When Mo6NiRh in Pm-3, cubic is calculated with PBE, the lattice constant a is 4.936 Å, the density is 10.18 g/cm³, the mean distance to the nearest neighbour is 2.520 Å, the shortest distance from Ni to its first shell of neighbours is 2.753 Å and the longest distance from Ni to its first shell of neighbours is 2.753 Å.